Calculations on trimolybdenum silicide (space group Pm-3n) (Cr3Si-type phase, stretched in the [100] direction under uniaxial stress conditions) with r²SCAN (remark: past the first instability in r2SCAN) yield a distance between the Mo-Mo neighbours that the load stretches most (at 35% tensile strain) of 3.297 Å and a distance between the Mo-Mo neighbours that the load stretches most (at 37.5% tensile strain) of 3.358 Å.